First-principles data

[LDA] trigonal SrBeSbH (space group P3m1), -1.5% uniaxial strain parallel to [0001]: volume per atom = 18 A^3/atom